Calculations on O bound to the B vacancy in hafnium diboride [No. 191] with r²SCAN (remark: not checked against measurements) yield a log10 of the vacancy-to-host-atom ratio at which half of the oxygen is trapped at 100 °C of -40.5, a log10 of the vacancy-to-host-atom ratio at which half of the oxygen is trapped at 400 °C of -22.8 and a log10 of the vacancy-to-host-atom ratio at which half of the oxygen is trapped at 800 °C of -14.7. With r2SCAN+rVV10 on rescaled r2SCAN geometries, we obtain for O bound to the Al vacancy in platinum dialuminide [No. 225] (remark: not checked against measurements; the lowest interstitial has a host atom off its site, which may take a high barrier to reach; in the undisturbed crystal it would dissolve less, bind to vacancies more strongly and perhaps move faster) a log10 of the vacancy-to-host-atom ratio at which half of the oxygen is trapped at 100 °C of -4.4, a log10 of the vacancy-to-host-atom ratio at which half of the oxygen is trapped at 400 °C of -2.3 and a log10 of the vacancy-to-host-atom ratio at which half of the oxygen is trapped at 800 °C of -1.3. Calculations on O trapped at a vacancy of Ru in RuTi [Pm-3m] with PBEsol on rescaled r2SCAN geometries (remark: not checked against measurements) yield a log10 of the vacancy-to-host-atom ratio at which half of the oxygen is trapped at 100 °C of -34.7, a log10 of the vacancy-to-host-atom ratio at which half of the oxygen is trapped at 400 °C of -19.4 and a log10 of the vacancy-to-host-atom ratio at which half of the oxygen is trapped at 800 °C of -12.3.